{"formula": "Sb2S2Se", "sg": "I41md, no. 109", "xc": "LDA", "remark": "doubtful: it includes the strain energy of another functional's geometry", "enthalpy of formation [eV per atom]": -0.06}
{"formula": "MgZn3W4S16", "sg": "C2, no. 5", "xc": "r2SCAN", "average volume per atom [A^3/atom]": 21.9}